Computed values

Calculations on Ag2ScAlS2Te2 (C2, No. 5) with PBEsol yield a me* of 0.39 m0.
With MS-PBEl, we obtain for V4N (Pm-3m, No. 221) a DOS near EF (about ±0.2 eV) of 1.161 states/eV per atom.
With PET-MAD-S 1.6+D3(BJ) (machine-learned potential), we obtain for C4H12P10S8 (P-1) (at 2 GPa) (remark: doubtful: it relaxed to a cell whose proportions differ from the given one's by over 8%) a mean atomic volume of 14.9 A^3/atom.
Calculations on In4GaSb5 (I-4, No. 82) (applied [001]–[100] shear of +6.75%) with CHGNet 0.3.0+D3(BJ) (machine-learned potential) yield a strain energy of -1.998 meV/atom and a τ_shear of -0.114 GPa.
Calculations on Hf3VFe4 (P4/mmm, No. 123) with PBEsol yield a mean atomic volume of 14.0 A^3/atom.
With HISS, we obtain for Cr8N (P42/mnm, No. 136) (with the lattice vectors of V8N) a DOS near EF (about ±0.4 eV) of 0.526 states/eV per atom.
With r2SCAN+rVV10, we obtain for SnPt3S8 (C2/m, No. 12) (-1.2% biaxial strain parallel to (100)) a mean atomic volume of 19.9 A^3/atom.
Calculations on PdAu2In6 (C2/c, No. 15) with PET-OMat-S (machine-learned potential) yield a transverse acoustic velocity vT in polycrystalline form of 1.603 km/s and a Debye temperature from elastic constants of 185.4 K.
With HSE06, we obtain for WRh2Al (P4/mmm, No. 123) (+2% biaxial strain parallel to (100)) a DOS near EF (about ±0.2 eV) of 0.210 states/eV per atom, a mean carrier speed at the Fermi energy of 8.483 10⁵ m/s, a strain energy of 19.32 meV/atom and an average of the two in-plane principal stresses (tension taken as positive) of 10.97 GPa.
With HSE06+D3, we obtain for Sn2PtS6 (C2/m, No. 12) (-1% biaxial strain parallel to (001)) a longest center-to-vertex distance in the Sn coordination polyhedron of 2.556 angstrom and an ε⊥ (normal to the (001) plane) of 0.837 %.
With r2SCAN, we obtain for Hf4CO (Cmmm, No. 65) a ρ_calc of 13.02 g/cm^3 and an average nearest-neighbour interatomic distance of 2.227 angstrom.
With r2SCAN+D3(BJ)-ATM, we obtain for C12H30I4N2 (C2/m) (at 6 GPa) a me* of 1.24 m0.
With HSE06, we obtain for CaAgBi (P-6m2, No. 187) a theoretical VBM–CBM gap of 0.00 eV.
Calculations on Ag2Ga2STe3 (P1) with LDA yield a theoretical VBM–CBM gap of 0.34 eV.
Calculations on C23H11F5Se2S2 (P-1, No. 2) with PBEsol+D3 yield a mean atomic volume of 11.1 A^3/atom.
Calculations on Ta3In2Se6 (R32, No. 155) with PET-MAD-S 1.6 (machine-learned potential) yield a mean atomic volume of 24.2 A^3/atom.